With PBEsol, at 300 K with vibrations, we obtain for the La-Ni-Ga compound La₂NiGa₁₀ (I4/mmm) a volume at 300 K with vibrations by PBEsol of 18.77 Å³ per atom.
With PBEsol, at 300 K with vibrations, we obtain for SmThB₄C₄ (P4/m) a volume at 300 K with vibrations by PBEsol of 10.78 Å³ per atom.